Computed values

hcp Ru(0001) / 4 atomic planes of hcp Ti(0001) / CsCl-type RuAl(110) junction, films in order from the bottom, supercell of 12/10/6 surface cells, strained ≤ 3.7% to match, close-packed rows of each film at 27° then 21° to those of the film below; r2SCAN meta-GGA (remark: this method missed its lab check; an idealized interface); work of adhesion (between the lower Ru and the Ti): 5.08 J/m²; work of adhesion of the interface between Ti and the upper RuAl: 4.51 J/m²